First-principles data

Cr in Pm-3n, at 600 K | DFT-r2SCAN | frequency below which phonons contribute 50% of κ$_{L}$ 174 1/cm | frequency below which phonons contribute 90% of κ$_{L}$ 270 1/cm
InGaF6 in R-3, at 600 K | DFT-r2SCAN | frequency below which phonons contribute 50% of κ$_{L}$ 56 1/cm | frequency below which phonons contribute 90% of κ$_{L}$ 201 1/cm